Calculated properties

- Ba1 Li1 Pd1 [P6_3/mmc, hexagonal]: r2SCAN mean atomic volume 26.9 Å³/atom
- potassium aluminum molybdate [P-3m1, trigonal]: DD-r2SCANH with spin-orbit coupling smallest vertical gap relative to the band gap E_g, both from DD-r2SCANH 0.00 eV
- DyScS3 [Pnma], (001) surface: r2SCAN surface energy per unit area 0.87 J/m2
- Al1 Hg2 O6 Ta1 [R-3, rhombohedral]: HSE06 calculated minimum direct band gap 2.62 eV
- Ca1 Mo2 P2 [I4/mmm, tetragonal]: PBE magnetic moment per atom 0.00 μB/atom
- Ba2 In1 Se5 Y1 [Cmc2_1, orthorhombic]: r2SCAN+rVV10 magnetic moment per atom 0.00 μB/atom
- H6 Os1 Sr2 [Fm-3m, cubic]: r2SCAN ΔE_f -0.69 eV/atom
- Al in Si(001) under +2.5% strain exposed to Sb at Δμ_Sb = −0.13 eV: r2SCAN surface energy γ 0.409 J/m2, Δμ at which the surface clears -1.13 eV, avg. surface stress 0.101 N/m, margin to a phase boundary 0.96 eV
- InP (dopant: Cd, doping level: 2×10¹⁴/cm³, strain: +0.5%): VASP (r2SCAN) (remark: the next with an even envelope) energy difference between the ground state and the next level 23.5 meV
- aluminum-doped 4H-SiC with a doping concentration of 10^20.5 cm⁻³, annealed at 1200 °C after growth at 2200 °C, an anion share of 0.5 and a hydrogen pressure of 10^−1 bar: VASP (PBEsol with hybrid band edges) (remark: hydrogen from H2 or its compound with the anion, whichever gives it the lower chemical potential; in holes, at the solubility limit) log10 of the maximum achievable doping in cm⁻³ 17.60
- lanthanum lutetium oxide [R3c, rhombohedral], (02-21) surface plane: r2SCAN surface energy per unit area 1.38 J/m2
- sodium yttrium oxide [R-3m, rhombohedral]: r2SCAN E_ST(h⁺) 0.56 eV, position of the hole polaron level relative to the valence band edge 1.60 eV
- ilmenite-type sodium bismuthate: HSE06 calculated minimum direct band gap 2.78 eV
- La3CuHfS7 [P63], (11-21) surface: r2SCAN (remark: perhaps lowered by a distortion) surface energy per unit area 0.59 J/m2
- ThAu3 [Pmmn]: r2SCAN density 15.73 g/cm3, cohesion energy 4.75 eV/atom, DOS at E_F 0.51 per eV per atom
- Al13 Hf2 Ti5 [Pmmm, orthorhombic], compare: mixture: PBEsol against the same mixture E(compound) − E(competing-phase mixture) in PBEsol 14 meV atom⁻¹
- crystal of WS2 with tantalum doping of 10^20.5 per cm³, thermally annealed at 425 °C following 950 °C growth at anion share 0.7 under hydrogen at 10^−3.5 bar: VASP (PBEsol) (remark: hydrogen from H2 or its compound with the anion, whichever gives it the lower chemical potential) base-10 logarithm of the hole concentration per cm³ 20.50, supersaturation Δμ -0.288 eV
- B1 Ir2 Zn2 [Amm2, orthorhombic]: r2SCAN magnetic moment per atom 0.00 μB/atom
- Ge1 Rh1 Y1 [Pnma, orthorhombic]: r2SCAN ΔE_f -1.05 eV/atom
- K1 P1 Rh1 [P4/nmm, tetragonal], compare: mixture: PBEsol against the same mixture E(compound) − E(competing-phase mixture) in PBEsol -18 meV atom⁻¹
- La2 Mg1 Pd2 [P4/mbm, tetragonal], (100) surface plane: r2SCAN electron work function 3.22 eV
- La2 Mg1 Ni1 O6 [R-3, rhombohedral]: r2SCAN+U ΔE_f -2.83 eV/atom
- ScMg3 [P-3m1]: r2SCAN density 2.09 g/cm3, formation energy with respect to competing phases 33 meV atom⁻¹, cohesion energy 2.29 eV/atom, DOS at E_F 0.53 per eV per atom
- Li2BeSiO4 [Pc]: r2SCAN calculated minimum direct band gap 7.18 eV
- Gd2 I1 Lu1 O4 [Imm2, orthorhombic]: BEEF-vdW ΔE_f -3.12 eV/atom
- thallium fluoride [Pbcm, orthorhombic]: r2SCAN+rVV10 density 9.07 g/cm3, formation energy with respect to competing phases -239 meV atom⁻¹, cohesion energy 3.51 eV/atom [measured: density 8.36 g/cm³ (293 K), cohesive energy 3.02 eV per atom (heats of formation)]
- SrLu2O4 [Pnma], ion: Sb3+: r2SCAN with spin-orbit coupling, ΔSCF ΔE_Stokes(Sb³⁺) 1.41 eV
- Cu1 Na1 S2 Zn1 [P3m1, trigonal]: r2SCAN mean atomic volume 18.1 Å³/atom
- As4 Cs5 O16 Sc1 Th1 [P3m1, trigonal]: r2SCAN magnetic moment per atom 0.00 μB/atom
- HfO2: monoclinic HfO2 with 1 O and 1 H added, in charge state +1, structure fcb99f: our DFT code (PBEsol) energy referenced to the starting point 0.01 eV
- GaAs with 10% GaP, doped with 10^19.9 cm⁻³ Be, grown at 600 °C with anion share 0.4: our DFT code (r2SCAN) log₁₀ of the solubility C_sol in cm⁻³ 20.29
- CsCu5TeSe2 [Pm]: r2SCAN ΔE_f -0.33 eV/atom